[r2SCAN+rVV10] low-cristobalite SiO2(101) carrying 4.9 Si-H moieties per nm², reaction Si-H* + aniline → Si-NHPh* + H2, surface cell area 1.63 nm² (remark: not checked against measurements): ΔE_r for forming the adsorbed products from the non-interacting reactants = -0.80 eV, energy of the separated products relative to the separated reactants = -0.75 eV, energy cost of desorbing the volatile by-product = 0.05 eV
[DFT-r2SCAN] amorphous InGaZnO4 generated with a cooling rate of 3 K/ps, Ga atom (with a share of the trapped electrons; neighbours O at 1.86, 1.90 and 1.97 Å; nearest metal In at 2.72 Å; 3.58 Å from the defect) at interstitial H (charge -1; as a hydroxyl; nearest metals Ga at 2.6 Å, Ga at 2.6 Å, Zn at 3.1 Å, Zn at 3.1 Å and Zn at 3.2 Å) (remark: not checked against measurements; a learned potential made the glass; metals trap two of the electrons, and in HSE06 such forms are almost never as stable as charge +1; includes a lasting rearrangement of the glass; without the cell's charged background, about 0.2 eV higher per unit of positive charge; with the core hole its sign may differ): initial-state Ga 1s core-level binding energy shift relative to the Ga average in the defect-free film = 0.31 eV, initial-state Ga 1s core-level binding energy shift relative to the same atom in the defect-free structure = 0.32 eV
[r2SCAN+rVV10] amorphous HfO2 with 6.7 OH/nm², reaction [C4H11O3P]* + Ru(tmm)(CO)3 → [C4H11O3P]Ru(tmm)(CO)2* + CO (Ru(tmm)(CO)3 = tricarbonyl(trimethylenemethane)ruthenium) at a full inhibitor layer of butylphosphonic acid (bound by BuPO3H2 + OH* → PC4H10O3* + H2O; 3.3 per nm²), surface cell area 1.19 nm² (remark: not checked against measurements; one patch of a glass that a learned potential made): apparent barrier (transition state vs. separated reactants) = 1.73 eV, reaction barrier from the adsorbed state = 2.32 eV, ΔE_r for forming the adsorbed products from the non-interacting reactants = 1.35 eV, energy of the separated products relative to the separated reactants = 1.49 eV
[LAK on r2SCAN geometries] In-Ga-Zn oxide (amorphous, 2:1:3 metal atomic ratio), O atom (bonded to 2 In and 1 Ga; 3.75 Å from the defect) at interstitial H (charge -1; as H on metal; nearest metals In at 1.7 Å, Ga at 2.6 Å, Zn at 2.7 Å, Ga at 2.8 Å and Zn at 3.1 Å) (remark: such values missed their lab check; a learned potential made the glass; usually not the lowest form at this charge; includes a lasting rearrangement of the glass): NQCC C_Q for ¹⁷O = -4.83 MHz